When a surface O atom (bonded to 3 Mo, and to Ru of the adsorbate; 0.1 Å above the adsorbate-free surface's top heavy atom) beside reacted tricarbonyl(2,3-dimethylbutadiene)ruthenium (split into C8H10O2Ru (on Mo and O) and CO (on Mo)) on Mo(110), with half a layer of O in threefold hollows (2×1) (coverage 0.89 per nm²) is calculated with r²SCAN+rVV10 (remark: other products may be lower), the shortest bond length O-Mo is 2.04 Å, the longest bond length O-Mo is 2.20 Å and the bond length O-Ru (to the adsorbate) is 2.16 Å.